Calculated properties

compound; system; functional; mean lateral stress at the peak normal stress (tension positive) [GPa]
perfect bcc lattice of tungsten; ideal tension perpendicular to (112), 0 K, in-plane lattice held, zero shear strain, minimum-size cell with no slip freedom; r²SCAN; 35.0